First-principles data

- vacancy-ordered double perovskite Cs2HfBr6, (111) slab, 6.2 Å film: HSE12s calculated minimum direct energy gap 4.753 eV
- CaMgTaN3 in P21/m: DFT-PBEsol calculated minimum direct energy gap 0.951 eV
- In2TiF6 in C2/m, (010) surface, 11.3 Å film: hybrid DFT (HSE06) calculated minimum direct energy gap 2.235 eV
- ordered Mg0.5Cd0.5S in Pmc2_1, no. 26, (010) slab, 7.0 Å film: DFT (LDA) calculated minimum direct energy gap 2.271 eV
- BaIn2Te4 in P4/nbm, no. 125: HSE12 calculated minimum direct energy gap 1.872 eV
- IrPTe in Pbca, no. 61: DFT (LDA) calculated minimum direct energy gap 1.037 eV
- RbCl3 in P-1, no. 2: HSE12s (remark: doubtful: differences from other cells or methods may come from unequal k-meshes, smearings or other settings) calculated minimum direct energy gap 3.609 eV
- La2PbI2 in P-3m1: HISS+SOC calculated minimum direct energy gap 0.653 eV